monoclinic Tl3Er2TmTe6 (No. 12) by r2SCAN+rVV10 → electron effective mass me* along the a direction 0.36 m₀, electron effective mass along the b axis 0.37 m₀, effective electron mass along c* 3.2 m₀
orthorhombic Na2GaF5 (No. 63) by r²SCAN → electron effective mass me* along the a direction 0.58 m₀, electron effective mass along [001] 0.60 m₀, electron effective mass along the b axis 0.63 m₀
tetragonal BaAg2Se2 (No. 141) by r2SCAN+rVV10 → me* in the ab plane 0.86 m₀, electron effective mass along [001] 0.21 m₀
monoclinic C17H13N3OS (No. 11) by r2SCAN+rVV10 → electron effective mass along the b axis 4.3 m₀, electron effective mass at 13° from the a axis 10 m₀, electron mass 13° off the ab-plane normal 18 m₀
orthorhombic Ni3O4 (No. 65) by r2SCAN+U → electron effective mass along the b axis 0.70 m₀, electron effective mass along [001] 1.0 m₀, electron effective mass me* along the a direction 1.0 m₀
triclinic C6H10N18O2 (No. 2) by r2SCAN+rVV10 → electron effective mass me* at 4° to [110] 6.8 m₀, electron effective mass me* at 15° to [1−10] 11 m₀
orthorhombic gallium tantalate (No. 65) by r²SCAN → electron effective mass along [001] 0.43 m₀, electron effective mass me* along the a direction 1.1 m₀, electron effective mass along the b axis 1.1 m₀
rhombohedral K2MnW3O12 (No. 166) by r2SCAN+U → me* in the ab plane 0.93 m₀, electron effective mass along [001] 0.34 m₀
C15H19NO4S (P21) by r2SCAN+rVV10 → electron effective mass along the b axis 4.6 m₀, electron effective mass at 2° from the c axis 15 m₀
monoclinic Al(HPO4)(H2PO4)·4H2O (No. 4) by r2SCAN+rVV10 → electron effective mass me* at 5° to [10−1] 0.49 m₀, electron effective mass along the b axis 0.50 m₀, electron effective mass me* at 3° to [101] 0.51 m₀
Rb4La3ScSe8 (R-3m) by r2SCAN+rVV10 → me* in the ab plane 0.65 m₀, electron effective mass along [001] 1.2 m₀
orthorhombic LiCa3P2H (No. 62) by r²SCAN → electron effective mass me* along the a direction 0.76 m₀, electron effective mass along the b axis 1.0 m₀, electron effective mass along [001] 6.1 m₀
monoclinic BiGaAl2O6 (No. 15) by r²SCAN → electron effective mass me* at 15° to [101] 0.82 m₀, electron effective mass me* at 7° to [10−1] 1.5 m₀, electron effective mass along the b axis 6.2 m₀
orthorhombic BaSrZnSe3 (No. 62) by r2SCAN+rVV10 → electron effective mass along the b axis 0.22 m₀, electron effective mass me* along the a direction 0.51 m₀, electron effective mass along [001] 1.3 m₀
rhombohedral Rb2Ba(CO3)2 (No. 166) by r²SCAN → me* in the ab plane 0.62 m₀, electron effective mass along [001] 1.2 m₀
LaY5N6 (C2/m) by r²SCAN → electron effective mass along [101] 0.22 m₀, electron effective mass along the b axis 0.23 m₀, electron effective mass along [10−1] 0.27 m₀